Computed values

We ran HSE on a (111)-oriented ordered W$_{0.5}$Mo$_{0.5}$ surface (Fd$\bar{3}$m) (film 3.6 angstroms in thickness) and found that its WF is 4.17 eV.